DFT results

Q: What does transition-state theory on r²SCAN+rVV10 with PBEsol's prefactor give for an individual Ti atom on the (10-10) surface of Ru (remark: this method missed its lab check on barriers; the slab's magnetism may be an artefact; only a scale, as the barrier is under 3 kT)?
A: The hopping rate per path in the easiest direction at 250 °C is 2.6e+11 s⁻¹ and the hopping rate per path in the easiest direction at 400 °C is 4.7e+11 s⁻¹.